Simulation summary

| Formula | Space group | Theory | Result |
|---|---|---|---|
| MnOF2 | P21/c | HSE06 | calculated band gap 1.98 eV |
| LaTaVGe₂ | I4̄m2, #119 | r²SCAN+SOC | orbital moments (spins along [110], Ta) -0.034 μB |